Computed values

Compound	Space group	Case	Theory	Hole mass (harmonic mean over directions) [m_e]	Shear modulus (Hill average) [GPa]	Young's modulus (Hill average) [GPa]	Elastic constant C11 [GPa]	Elastic constant C12 [GPa]
MgZn2O3	I-4m2	+3% uniaxial strain along [001]	PBEsol	0.682	40.84	111.3	212.2	68.50